As7 Bi1 Se12 (Pm, No. 6); PET-OMat-S+D3(BJ) (machine-learned potential); V/N: 24.3 Å³/atom